1. rhombohedral Ca4LaY3Te8 [R-3m, no. 166], S-for-Te substitution (next to 3 Ca, 1 La and 2 Y), 1/16 substitution: PBEsol electronic density of states near the Fermi level (within about 0.4 eV) 0.423 states/eV per atom
2. rhombohedral TiNbC [R3m, no. 160], Si-for-C substitution (site 2 of 2), 1/8 substitution: HSE06 electronic density of states near the Fermi level (within about 0.4 eV) 0.473 states/eV per atom
3. tetragonal Ba8La [I4/mmm, no. 139], neutral Ba-site vacancy (next to 10 Ba and 2 La), supercell size: 27 atoms, chemical potential limit: La-rich: HSE06 (remark: doubtful: it includes the strain energy of another functional's geometry) defect formation energy 0.9 eV
4. tetragonal MnFe7 [I4/mmm, no. 139], (100) surface plane, 3.9 Å slab: PBEsol (remark: doubtful) calculated band-gap energy 0.0 eV
5. trigonal Sn3Ge2Si3 [P3m1, no. 156]: r²SCAN+SOC calculated occupied-unoccupied gap 0.000 eV
6. rhombohedral MgZn3V2O8 [R-3m, no. 166]: HSE06 magnetization M 0.1 μB/atom
7. WRh3 [P63/mmc], (10-11) surface, 15.9 Å film: GAM workfunction 4.4 eV
8. Sc3InN4 [Cmmm], neutral Sc vacancy (site 2 of 3), 32-atom cell, from the pure elements: r²SCAN+D3(BJ) (remark: doubtful: it includes the strain energy of another functional's geometry) defect formation energy 10.2 eV
9. Heusler YAu2In, (110) surface plane, 9.7 Å slab: PBEsol electronic density of states near the Fermi level (within about 0.2 eV) 0.552 states/eV per atom
10. tetragonal Ta5Rh4Pd [P4/mmm, no. 123], (110) surface plane, 8.0 Å slab: r2SCAN mean NN distance 2.655 Å, height difference between the highest and lowest nuclei in the film 5.989 Å, shortest nearest-neighbor distance 2.530 Å
11. orthorhombic Sc5PtPd2 [Fmmm, no. 69], neutral Pd-on-Pt antisite, supercell size: 32 atoms, reference: pure elements: r2SCAN defect formation energy 1.2 eV
12. monoclinic Al8Sb3P5 [C2, no. 5]: r2SCAN electron effective mass m* 0.41 m₀
13. orthorhombic FeN2 [Pnnm, no. 58]: PBEsol+DMFT largest local d moment surviving at long times in the paramagnet 0.641 Bohr magnetons, maximum instantaneous local moment of a d shell 1.703 Bohr magnetons
14. PrCd2, (10-10) film, t ≈ 9 Å, outermost Cd atoms replaced with Pb: PBEsol electronic density of states near the Fermi level (within about 0.2 eV) 2.251 states/eV per atom, spin polarization near the Fermi level 83.12 %, highest spin magnetic moment among all atomic sites 2.275 Bohr magnetons
15. orthorhombic TiWB2 [Amm2, no. 38], (110) surface plane, 6.6 Å slab: PBEsol electronic density of states near the Fermi level (within about 0.2 eV) 0.437 states/eV per atom
16. Mg2TiSn [P4/mmm], neutral Sn vacancy, 32-atom cell: r²SCAN+SOC electronic density of states near the Fermi level (within about 0.4 eV) 0.615 states/eV per atom